{"formula": "4-layer stack of H-MoTe2 in AbA BcB AbA BcB stacking", "case": "sites labeled bottom to top, uppercase for anions, external vertical electric field D/ε0, upward taken as positive, frozen geometry", "xc": "LDA", "remark": "not checked against measurements", "electronic contribution to the vertical polarizability per unit area over ε_0 (field derivative of the potential step) [Å]": 25.34}
{"formula": "4L-MoS2 with an AbA–BcB–CaC–AbA stacking sequence", "case": "sites labeled bottom to top, uppercase for anions, external vertical electric field D/ε0, upward taken as positive, frozen geometry", "xc": "LDA", "remark": "not checked against measurements", "electronic contribution to the vertical polarizability per unit area over ε_0 (field derivative of the potential step) [Å]": 20.84}
{"formula": "parallel vdW bilayer with the lower WSe2 layer on AbA sites and the upper MoSe2 layer on BcB sites", "case": "stacking written bottom first, anions in caps, coherently strained layers, applied E_z = D/ε_0 with +z up the layer normal, fixed geometry", "xc": "LDA", "remark": "not checked against measurements", "electronic contribution to the vertical polarizability per unit area over ε_0 (field derivative of the potential step) [Å]": 11.24}
{"formula": "α-In2Se3-type monolayer of Ga2Se3 in its polar form", "case": "the polar form is taken with its fourfold metal below and sixfold above, in an applied vertical field D/ε0, positive upward, atoms held fixed", "xc": "PBEsol", "remark": "not checked against measurements", "electronic contribution to the vertical polarizability per unit area over ε_0 (field derivative of the potential step) [Å]": 8.19}
{"formula": "an α-In2Se3-type monolayer of Ga2S3 in its polar form", "case": "the polar form is taken with its fourfold metal below and sixfold above, in an applied vertical field D/ε0, positive upward, atoms held fixed", "xc": "HSE06 on r2SCAN+rVV10 geometries", "remark": "not checked against measurements", "electronic contribution to the vertical polarizability per unit area over ε_0 (field derivative of the potential step) [Å]": 7.31}
{"formula": "parallel vdW bilayer with the lower MoS2 layer on AbA sites and the upper WS2 layer on BcB sites", "case": "stacking written bottom first, anions in caps, coherently strained layers, applied E_z = D/ε_0 with +z up the layer normal, fixed geometry", "xc": "rev-vdW-DF2", "remark": "not checked against measurements", "electronic contribution to the vertical polarizability per unit area over ε_0 (field derivative of the potential step) [Å]": 10.41}
{"formula": "a 3-layer stack of BN in Ab Bc Ca stacking", "case": "sites lettered from the bottom, anions in capitals, in an applied vertical field D/ε0, positive upward, atoms held fixed", "xc": "r2SCAN+rVV10", "remark": "not checked against measurements", "electronic contribution to the vertical polarizability per unit area over ε_0 (field derivative of the potential step) [Å]": 6.17}
{"formula": "antiparallel bilayer PtSe2 with AbC AcB stacking", "case": "sites labeled bottom to top, uppercase for anions, external vertical electric field D/ε0, upward taken as positive, frozen geometry", "xc": "HSE06 on r2SCAN+rVV10 geometries", "remark": "not checked against measurements", "electronic contribution to the vertical polarizability per unit area over ε_0 (field derivative of the potential step) [Å]": 9.87}
{"formula": "untwisted (0°) GaS bilayer with AbbA BccB interlayer registry", "case": "sites labeled bottom to top, uppercase for anions, external vertical electric field D/ε0, upward taken as positive, frozen geometry", "xc": "r2SCAN+rVV10", "remark": "not checked against measurements", "electronic contribution to the vertical polarizability per unit area over ε_0 (field derivative of the potential step) [Å]": 12.41}
{"formula": "few-layer WSe2 (N = 4, stacking order AbA BcB AbA BcB)", "case": "sites labeled bottom to top, uppercase for anions, external vertical electric field D/ε0, upward taken as positive, frozen geometry", "xc": "HSE06 on r2SCAN+rVV10 geometries", "remark": "not checked against measurements", "electronic contribution to the vertical polarizability per unit area over ε_0 (field derivative of the potential step) [Å]": 22.02}
{"formula": "3-layer MoSe2 with AbA BcB AbA stacking", "case": "sites labeled bottom to top, uppercase for anions, external vertical electric field D/ε0, upward taken as positive, frozen geometry", "xc": "HSE06 on r2SCAN+rVV10 geometries", "remark": "not checked against measurements", "electronic contribution to the vertical polarizability per unit area over ε_0 (field derivative of the potential step) [Å]": 16.59}
{"formula": "3-layer stack of InSe in AbbA BccB AbbA stacking", "case": "sites labeled bottom to top, uppercase for anions, external vertical electric field D/ε0, upward taken as positive, frozen geometry", "xc": "r2SCAN+rVV10", "remark": "not checked against measurements", "electronic contribution to the vertical polarizability per unit area over ε_0 (field derivative of the potential step) [Å]": 21.62}
{"formula": "Janus WSSe homobilayer with atomic sequence S-W-Se-Se-W-S and stacking sequence AbA BcB from bottom to top", "case": "sites labeled bottom to top, uppercase for anions, external vertical electric field D/ε0, upward taken as positive, frozen geometry", "xc": "HSE06 on r2SCAN+rVV10 geometries", "remark": "not checked against measurements", "electronic contribution to the vertical polarizability per unit area over ε_0 (field derivative of the potential step) [Å]": 10.53}
{"formula": "Janus MoSSe homobilayer with atomic sequence Se-Mo-S-S-Mo-Se and stacking sequence AbA BcB from bottom to top", "case": "sites labeled bottom to top, uppercase for anions, external vertical electric field D/ε0, upward taken as positive, frozen geometry", "xc": "r2SCAN+rVV10", "remark": "not checked against measurements", "electronic contribution to the vertical polarizability per unit area over ε_0 (field derivative of the potential step) [Å]": 10.70}